DFT results

At the PBEsol+D3(BJ) level, cubic In$_{4}$CdMgO$_{8}$ in F-43m shows a mixing enthalpy with respect to Fd-3m CdIn$_{2}$O$_{4}$ and Fd-3m MgIn$_{2}$O$_{4}$ of 9.454 meV per atom.